Relaxed structures from a DFT study of an Al vacancy near the interface of pseudomorphic Al0.5Ga0.5N on GaN(0001)

They can include metastable forms and reference structures, such as a clean host or a free molecule. Learned potentials proposed many of the starting structures, and made any amorphous part.

A periodic cell (Al79Ga240N320, charge +2, net moment 1 μB), relaxed in HSE06:
639
Lattice="12.7344 11.0283 0 -12.7344 11.0283 0 0 0 25.6158" pbc="T T T"
N 0.004 1.839 0.727
N -4.777 4.594 0.683
N -1.587 4.595 0.724
N 1.591 4.592 0.678
N 4.776 4.595 0.723
N 6.364 7.35 0.678
N -6.369 7.351 0.686
N -3.181 7.353 0.728
N -0.001 7.35 0.677
N 3.186 7.352 0.719
N -11.14 10.112 0.732
N -7.962 10.109 0.686
N -4.774 10.111 0.73
N -1.594 10.108 0.682
N 1.594 10.11 0.723
N 4.773 10.107 0.678
N 7.961 10.11 0.725
N 11.142 10.109 0.685
N -9.553 12.865 0.684
N -6.367 12.867 0.727
N -3.186 12.865 0.684
N 0.001 12.867 0.728
N 3.181 12.865 0.682
N 6.37 12.867 0.726
N 9.551 12.864 0.682
N -4.779 15.621 0.68
N -1.591 15.624 0.729
N 1.589 15.622 0.685
N 4.777 15.625 0.73
N -3.182 18.381 0.728
N -0.002 18.381 0.687
N 3.186 18.383 0.732
Ga -3.188 3.674 1.332
Ga 0.006 3.679 1.347
Ga 3.179 3.674 1.335
Ga -4.78 6.43 1.336
Ga -1.586 6.437 1.344
Ga 1.587 6.431 1.329
Ga 4.78 6.436 1.343
Ga -6.371 9.188 1.337
Ga -3.179 9.194 1.349
Ga -0.005 9.187 1.331
Ga 3.188 9.193 1.342
Ga 6.361 9.187 1.331
Ga 9.555 9.193 1.347
Ga -7.964 11.945 1.338
Ga -1.597 11.944 1.335
Ga 1.596 11.95 1.346
Ga 4.77 11.944 1.332
Ga 7.963 11.95 1.345
Ga 11.138 11.945 1.335
Ga -4.771 11.951 1.35
Ga -6.362 14.708 1.347
Ga -3.19 14.701 1.335
Ga 0.004 14.706 1.349
Ga 3.178 14.7 1.335
Ga 6.372 14.707 1.348
Ga -4.782 17.458 1.332
Ga -1.588 17.464 1.349
Ga 1.587 17.458 1.337
Ga -0.004 20.216 1.339
Ga -9.546 9.194 1.354
Ga -11.137 11.951 1.353
Ga 4.781 17.464 1.351
N -3.189 3.678 3.294
N -0.001 3.678 3.306
N 3.18 3.676 3.299
N -4.781 6.436 3.298
N -1.593 6.438 3.301
N 1.587 6.436 3.29
N 4.775 6.436 3.3
N -9.552 9.195 3.314
N -6.372 9.193 3.301
N -3.187 9.195 3.306
N -0.006 9.193 3.293
N 3.182 9.194 3.298
N 6.363 9.191 3.292
N 9.55 9.193 3.304
N -7.965 11.949 3.303
N -1.598 11.949 3.297
N 4.77 11.948 3.293
N 11.14 11.949 3.3
N -11.143 11.95 3.314
N -4.778 11.951 3.307
N 1.59 11.951 3.302
N 7.958 11.95 3.302
N -6.368 14.707 3.304
N -3.189 14.704 3.298
N -0.001 14.707 3.306
N 3.179 14.705 3.297
N 6.366 14.708 3.304
N -4.78 17.461 3.295
N -1.593 17.464 3.306
N 1.588 17.462 3.3
N 4.775 17.465 3.308
N -0.002 20.22 3.304
Ga -0.003 1.841 3.932
Ga -4.779 4.599 3.93
Ga -1.598 4.6 3.924
Ga 1.591 4.602 3.926
Ga 4.775 4.599 3.927
Ga -6.369 7.357 3.936
Ga -3.188 7.356 3.928
Ga -0.002 7.358 3.927
Ga 3.18 7.356 3.923
Ga 6.366 7.355 3.929
Ga -11.145 10.111 3.937
Ga -7.959 10.113 3.936
Ga -4.78 10.113 3.935
Ga -1.594 10.113 3.932
Ga 1.588 10.111 3.926
Ga 4.773 10.112 3.928
Ga 7.954 10.11 3.925
Ga 11.139 10.111 3.93
Ga -9.552 12.871 3.937
Ga -6.369 12.87 3.931
Ga -3.187 12.869 3.936
Ga -0.005 12.867 3.929
Ga 3.181 12.868 3.931
Ga 6.362 12.867 3.926
Ga 9.546 12.871 3.928
Ga -4.778 15.625 3.934
Ga -1.597 15.623 3.93
Ga 1.589 15.624 3.933
Ga 4.771 15.624 3.929
Ga -3.189 18.38 3.928
Ga -0.002 18.38 3.932
Ga 3.18 18.38 3.932
N -0.004 1.842 5.906
N -4.782 4.602 5.891
N -1.602 4.604 5.886
N 1.586 4.605 5.887
N 4.774 4.601 5.889
N -6.374 7.361 5.899
N -3.192 7.36 5.89
N -0.007 7.36 5.887
N 3.179 7.359 5.883
N 6.364 7.357 5.888
N -11.146 10.115 5.913
N -7.963 10.115 5.901
N -4.785 10.117 5.9
N -1.6 10.116 5.893
N 1.586 10.114 5.887
N 4.77 10.114 5.888
N 7.954 10.113 5.888
N 11.136 10.111 5.894
N -9.556 12.872 5.909
N -6.374 12.871 5.895
N -3.194 12.869 5.898
N -0.008 12.869 5.891
N 3.177 12.87 5.89
N 6.36 12.87 5.888
N 9.543 12.873 5.89
N -4.782 15.625 5.895
N -1.599 15.624 5.893
N 1.586 15.626 5.894
N 4.769 15.627 5.891
N -3.189 18.382 5.891
N -0.005 18.381 5.896
N 3.178 18.384 5.897
Ga -3.192 3.684 6.515
Ga -0.008 3.694 6.505
Ga 3.181 3.695 6.511
Ga -4.781 6.44 6.521
Ga -1.599 6.445 6.515
Ga 1.587 6.448 6.514
Ga 4.77 6.443 6.516
Ga -9.546 9.19 6.521
Ga -6.372 9.197 6.532
Ga -3.191 9.198 6.523
Ga -0.006 9.199 6.518
Ga 3.177 9.196 6.518
Ga 6.36 9.195 6.517
Ga 9.54 9.19 6.517
Ga 11.127 11.949 6.508
Ga -11.146 11.955 6.526
Ga -7.957 11.952 6.522
Ga -4.785 11.955 6.534
Ga -1.6 11.953 6.524
Ga 1.584 11.95 6.52
Ga 4.768 11.95 6.518
Ga 7.948 11.95 6.516
Ga -6.372 14.707 6.528
Ga -3.191 14.707 6.525
Ga -0.007 14.705 6.521
Ga 3.178 14.705 6.52
Ga 6.36 14.707 6.518
Ga -4.783 17.464 6.52
Ga -1.601 17.46 6.52
Ga 1.587 17.461 6.521
Ga 4.772 17.462 6.522
Ga -0.011 20.216 6.513
N -3.194 3.685 8.479
N -0.015 3.699 8.473
N 3.178 3.702 8.472
N -4.786 6.443 8.483
N -1.604 6.449 8.479
N 4.769 6.447 8.476
N 1.583 6.451 8.47
N -9.545 9.191 8.5
N -6.383 9.203 8.501
N -3.198 9.203 8.487
N -0.011 9.203 8.478
N 3.175 9.199 8.479
N 6.361 9.198 8.476
N 9.543 9.193 8.483
N 11.122 11.949 8.479
N -11.149 11.959 8.542
N -7.963 11.954 8.492
N -4.797 11.958 8.505
N -1.607 11.956 8.486
N 1.581 11.954 8.482
N 4.766 11.952 8.478
N 7.947 11.951 8.48
N -6.377 14.702 8.495
N -3.195 14.708 8.486
N -0.009 14.708 8.485
N 3.176 14.708 8.481
N 6.36 14.708 8.482
N -4.784 17.464 8.481
N -1.601 17.462 8.486
N 1.585 17.464 8.485
N 4.771 17.463 8.487
N -0.013 20.216 8.485
Ga -0.05 1.873 9.052
Ga -4.788 4.605 9.107
Ga -1.613 4.618 9.103
Ga 1.585 4.622 9.101
Ga 4.774 4.618 9.117
Ga -6.374 7.36 9.115
Ga -3.196 7.366 9.111
Ga -0.007 7.369 9.106
Ga 3.176 7.363 9.112
Ga 6.361 7.362 9.108
Ga -11.15 10.076 9.065
Ga -7.961 10.128 9.137
Ga -4.785 10.119 9.126
Ga -1.601 10.119 9.113
Ga 1.582 10.116 9.112
Ga 4.768 10.115 9.108
Ga 7.946 10.112 9.109
Ga 11.127 10.11 9.103
Ga -9.518 12.915 9.077
Ga -6.383 12.873 9.149
Ga -3.196 12.873 9.121
Ga -0.012 12.868 9.115
Ga 3.174 12.868 9.109
Ga 6.352 12.869 9.108
Ga 9.527 12.879 9.101
Ga -4.784 15.628 9.116
Ga -1.603 15.621 9.114
Ga 1.585 15.62 9.11
Ga 4.767 15.621 9.111
Ga -3.196 18.38 9.111
Ga -0.01 18.37 9.108
Ga 3.18 18.369 9.112
N 1.57 4.621 11.044
N -0.036 1.86 11.078
N -4.786 4.606 11.069
N -1.613 4.611 11.069
N 4.773 4.613 11.061
N -6.38 7.368 11.078
N -3.203 7.366 11.075
N -0.013 7.371 11.063
N 3.173 7.362 11.072
N 6.368 7.366 11.064
N -11.149 10.105 11.096
N -4.797 10.121 11.091
N -1.606 10.121 11.072
N 1.579 10.116 11.074
N 4.772 10.117 11.068
N 7.954 10.114 11.073
N 11.141 10.117 11.074
N -7.978 10.15 11.126
N -9.559 12.916 11.085
N -6.431 12.86 11.141
N -3.212 12.871 11.084
N -0.019 12.868 11.078
N 3.175 12.87 11.069
N 6.355 12.87 11.072
N 9.541 12.878 11.068
N -4.786 15.627 11.076
N -1.605 15.622 11.078
N 1.585 15.625 11.072
N 4.764 15.623 11.075
N -3.191 18.383 11.075
N -0.003 18.386 11.076
N 3.174 18.379 11.08
Ga -11.15 11.975 11.265
Ga -3.2 3.69 11.702
Ga -0.006 3.726 11.668
Ga -4.786 6.442 11.71
Ga -1.601 6.461 11.688
Ga 1.578 6.456 11.713
Ga 4.772 6.451 11.704
Ga -9.539 9.175 11.695
Ga -6.376 9.2 11.725
Ga -3.194 9.206 11.705
Ga -0.014 9.205 11.711
Ga 3.177 9.2 11.7
Ga 6.357 9.196 11.709
Ga 9.537 9.19 11.698
Ga 4.761 11.949 11.709
Ga 11.109 11.947 11.684
Ga -4.805 11.959 11.725
Ga -1.614 11.953 11.715
Ga 1.581 11.953 11.701
Ga 7.942 11.951 11.691
Ga -6.386 14.725 11.714
Ga -3.201 14.708 11.718
Ga -0.01 14.703 11.702
Ga 3.173 14.7 11.711
Ga 6.36 14.706 11.698
Ga -4.79 17.466 11.71
Ga -1.605 17.457 11.696
Ga 1.582 17.45 11.708
Ga 4.777 17.455 11.697
Ga -0.023 20.211 11.695
Ga 3.168 3.749 11.774
Ga -8.04 11.981 11.794
N 0.019 3.736 13.629
N 3.146 3.906 13.63
N -1.577 6.484 13.648
N 4.829 6.514 13.65
N 7.98 11.966 13.649
N -3.215 3.665 13.677
N -4.808 6.418 13.68
N 1.522 6.478 13.676
N -9.502 9.159 13.656
N -6.41 9.176 13.695
N -3.172 9.225 13.663
N -0.049 9.201 13.68
N 3.208 9.226 13.653
N 6.347 9.195 13.678
N 9.594 9.218 13.656
N -1.649 11.941 13.684
N 4.739 11.935 13.678
N 11.108 11.935 13.668
N -4.809 11.978 13.684
N 1.61 11.973 13.657
N -6.346 14.74 13.668
N -3.227 14.691 13.686
N 0.02 14.722 13.658
N 3.15 14.686 13.681
N 6.4 14.718 13.655
N 1.556 17.436 13.683
N -4.803 17.457 13.68
N -1.571 17.477 13.653
N 4.817 17.461 13.656
N -0.019 20.21 13.678
N -8.146 11.937 13.918
Al 1.617 4.649 14.235
Ga 4.753 4.638 14.24
Al -4.786 4.599 14.262
Ga -1.628 4.664 14.271
Al -6.363 7.34 14.27
Ga -3.197 7.375 14.279
Al -0.016 7.39 14.262
Ga 3.184 7.365 14.257
Al 6.374 7.377 14.262
Al -7.962 10.035 14.333
Ga -4.783 10.122 14.296
Al -1.606 10.124 14.267
Ga 1.588 10.119 14.273
Al 4.771 10.114 14.259
Ga 7.96 10.115 14.276
Al 11.136 10.106 14.276
Ga -6.392 12.931 14.344
Al -3.209 12.873 14.27
Ga -0.012 12.866 14.277
Al 3.174 12.863 14.262
Ga 6.355 12.865 14.276
Al 9.494 12.879 14.26
Al -4.783 15.637 14.267
Ga -1.6 15.614 14.279
Al 1.583 15.603 14.265
Ga 4.78 15.602 14.28
Al -0.019 18.332 14.267
Ga 3.204 18.298 14.289
Ga -3.187 18.383 14.278
Ga -0.297 2.053 14.361
Ga -11.101 9.792 14.383
N -9.424 12.232 14.536
N -9.453 12.631 15.9
N 1.566 4.565 16.137
N 0.065 1.842 16.194
N -4.799 4.565 16.157
N -1.551 4.604 16.223
N 4.833 4.614 16.214
N -6.389 7.309 16.163
N -0.033 7.333 16.159
N 6.346 7.34 16.159
N -3.152 7.363 16.235
N 3.217 7.367 16.222
N -7.964 10.025 16.202
N -11.107 10.077 16.236
N -4.741 10.118 16.249
N -1.624 10.09 16.163
N 1.621 10.124 16.232
N 4.747 10.09 16.156
N 7.997 10.127 16.232
N 11.12 10.086 16.159
N -3.209 12.846 16.164
N 3.153 12.844 16.158
N 9.536 12.842 16.151
N 0.03 12.88 16.234
N 6.403 12.877 16.232
N -4.798 15.608 16.163
N -1.561 15.637 16.235
N 1.56 15.597 16.16
N 4.809 15.627 16.235
N -3.147 18.398 16.233
N -0.03 18.353 16.157
N 3.217 18.374 16.239
N -6.305 12.884 16.275
Ga 3.212 3.683 16.674
Al -11.104 11.906 16.731
Ga -3.187 3.67 16.809
Al 0.029 3.704 16.806
Ga -4.772 6.412 16.813
Al -1.58 6.44 16.803
Ga 1.593 6.436 16.793
Al 4.788 6.442 16.788
Al -9.508 9.146 16.848
Ga -6.337 9.141 16.835
Al -3.167 9.188 16.809
Ga -0.005 9.187 16.807
Al 3.191 9.192 16.794
Ga 6.359 9.187 16.806
Al 9.549 9.185 16.805
Ga -7.865 11.873 16.825
Al -4.739 11.943 16.821
Ga -1.594 11.94 16.81
Al 1.599 11.946 16.801
Ga 4.767 11.938 16.805
Al 7.965 11.945 16.804
Ga 11.121 11.917 16.825
Al -6.345 14.718 16.812
Ga -3.189 14.697 16.811
Al 0.005 14.699 16.805
Ga 3.176 14.688 16.81
Al 6.378 14.697 16.804
Ga 1.582 17.434 16.818
Al 4.794 17.441 16.813
Ga -4.782 17.459 16.808
Al -1.591 17.453 16.807
Ga -0.038 20.18 16.837
N -11.077 11.961 18.616
N 3.164 3.612 18.66
N 0.042 3.682 18.679
N -1.55 6.442 18.692
N 1.569 6.402 18.748
N 4.814 6.445 18.682
N -9.509 9.194 18.714
N -3.141 9.201 18.7
N 3.223 9.205 18.688
N 9.594 9.209 18.694
N -4.729 11.957 18.707
N 1.63 11.963 18.693
N 8.005 11.964 18.692
N -6.322 14.72 18.698
N 0.038 14.72 18.696
N 6.409 14.718 18.695
N -1.551 17.479 18.696
N 4.816 17.473 18.701
N -3.205 3.651 18.759
N -4.798 6.405 18.767
N -6.384 9.156 18.781
N -0.025 9.164 18.763
N 6.342 9.17 18.762
N -7.977 11.912 18.753
N -1.617 11.923 18.767
N 4.75 11.926 18.762
N 11.129 11.925 18.758
N -3.209 14.682 18.767
N 3.156 14.682 18.765
N -4.8 17.442 18.763
N 1.564 17.437 18.768
N -0.024 20.196 18.77
Ga 0.033 1.835 19.321
Al -4.775 4.583 19.339
Ga -1.576 4.595 19.337
Al 1.607 4.575 19.298
Ga 4.785 4.588 19.305
Al -6.363 7.333 19.35
Ga -3.167 7.349 19.341
Al 0.004 7.34 19.33
Al 6.365 7.344 19.331
Ga 3.199 7.353 19.327
Ga -11.122 10.11 19.335
Al -7.949 10.087 19.349
Al -1.589 10.1 19.339
Ga 1.606 10.109 19.334
Al 4.773 10.102 19.332
Ga 7.97 10.11 19.339
Al 11.139 10.098 19.346
Al -9.539 12.852 19.314
Ga -6.34 12.87 19.341
Al -3.178 12.859 19.344
Ga 0.014 12.865 19.339
Al 3.182 12.857 19.336
Ga 6.38 12.865 19.338
Al 9.551 12.86 19.339
Al -4.772 15.62 19.34
Ga -1.578 15.623 19.341
Al 1.589 15.609 19.341
Ga 4.789 15.616 19.343
Ga -3.171 18.381 19.341
Al -0.001 18.365 19.348
Ga -4.752 10.105 19.351
Ga 3.198 18.363 19.355
N -4.802 4.568 21.227
N 1.573 4.561 21.192
N -6.397 7.324 21.235
N -0.028 7.323 21.22
N 6.335 7.327 21.221
N -7.987 10.083 21.231
N -1.621 10.084 21.228
N 4.744 10.085 21.223
N 11.114 10.086 21.228
N -9.581 12.838 21.201
N -3.213 12.843 21.232
N 3.153 12.842 21.226
N 9.526 12.84 21.224
N -4.806 15.601 21.227
N 1.561 15.6 21.23
N -0.03 18.358 21.232
N 0.046 1.846 21.274
N -1.551 4.604 21.29
N 4.803 4.603 21.269
N -3.147 7.363 21.297
N 3.218 7.364 21.285
N -11.106 10.128 21.285
N -4.739 10.121 21.304
N 1.627 10.123 21.292
N 7.995 10.123 21.294
N -6.333 12.878 21.294
N 0.035 12.881 21.297
N 6.404 12.879 21.294
N -1.557 15.639 21.298
N 4.811 15.635 21.299
N -3.148 18.396 21.297
N 3.218 18.391 21.305
Ga -3.186 3.665 21.868
Al 0.02 3.674 21.854
Ga 3.18 3.663 21.859
Ga -4.778 6.42 21.872
Al -1.578 6.431 21.866
Ga 1.59 6.417 21.853
Al 4.783 6.429 21.855
Al -9.54 9.189 21.871
Ga -6.369 9.177 21.875
Al -3.17 9.187 21.872
Ga -0.003 9.178 21.864
Al 3.192 9.188 21.863
Ga 6.359 9.18 21.864
Al 9.559 9.19 21.871
Al -11.127 11.947 21.868
Ga -7.964 11.937 21.867
Al -4.763 11.946 21.872
Ga -1.596 11.937 21.87
Al 1.601 11.946 21.867
Ga 4.769 11.937 21.866
Al 7.97 11.946 21.868
Ga 11.142 11.939 21.866
Al -6.36 14.705 21.86
Ga -3.19 14.696 21.87
Al 0.008 14.703 21.871
Ga 3.177 14.692 21.87
Al 6.378 14.702 21.87
Ga 1.585 17.448 21.876
Ga -4.783 17.453 21.866
Al -1.584 17.461 21.873
Al 4.787 17.457 21.877
Ga -0.004 20.21 21.871
N 0.043 3.691 23.749
N -3.212 3.654 23.823
N 3.153 3.651 23.814
N -4.806 6.411 23.827
N -1.553 6.449 23.758
N 1.561 6.406 23.811
N 4.813 6.447 23.75
N -9.515 9.209 23.763
N -6.399 9.168 23.829
N -3.145 9.207 23.764
N -0.031 9.166 23.82
N 3.221 9.206 23.756
N 6.336 9.168 23.82
N 9.59 9.21 23.762
N -7.992 11.926 23.821
N -1.623 11.925 23.825
N 4.745 11.925 23.822
N 11.116 11.927 23.82
N -11.102 11.966 23.758
N -4.739 11.966 23.764
N 1.629 11.965 23.761
N 7.999 11.966 23.76
N -6.332 14.723 23.755
N -3.215 14.683 23.825
N 0.037 14.723 23.764
N 3.152 14.683 23.826
N 6.406 14.722 23.762
N -4.807 17.441 23.822
N 1.56 17.44 23.829
N -1.554 17.481 23.765
N 4.813 17.479 23.768
N -0.029 20.199 23.824
Ga 0.011 1.841 24.392
Al -4.776 4.59 24.401
Ga -1.58 4.595 24.387
Al 1.592 4.589 24.395
Ga 4.783 4.596 24.388
Al -6.368 7.347 24.404
Al 0.001 7.346 24.394
Al 6.364 7.347 24.395
Ga -3.174 7.352 24.393
Ga 3.191 7.351 24.383
Ga -11.134 10.111 24.396
Al -7.961 10.105 24.403
Ga -4.766 10.11 24.395
Al -1.592 10.104 24.4
Ga 1.6 10.109 24.388
Al 4.773 10.104 24.396
Ga 7.966 10.11 24.39
Al 11.142 10.106 24.401
Al -9.551 12.862 24.402
Ga -6.36 12.869 24.391
Al -3.185 12.862 24.401
Ga 0.008 12.867 24.392
Al 3.182 12.861 24.399
Ga 6.375 12.867 24.391
Al 9.551 12.862 24.399
Al -4.778 15.62 24.398
Ga -1.585 15.624 24.394
Al 1.59 15.618 24.404
Ga 4.783 15.623 24.395
Ga -3.177 18.382 24.393
Al -0.002 18.377 24.404
Ga 3.191 18.381 24.397
